Simulation summary

Formula  Case  Functional  Isotropic ¹³C hyperfine coupling constant [MHz]  ¹³C anisotropic hyperfine parameter b (A∥ = a + 2b) [MHz]  Spin density integrated over the atom's Voronoi cell [electrons]
4H-SiC  Ti-on-Si substitution adjacent to a missing C atom, 4H polytype, charge -1, spin 1/2, on the hexagonal site of C and the quasi-cubic site of Si, about Cs symmetry, nucleus: C with 4 Si at 1.88 to 1.90 Å, 6.33 Å from the atom with the most spin, mean of 2 alike  PBEsol on HSE06 geometries  6.71  0.89  0.010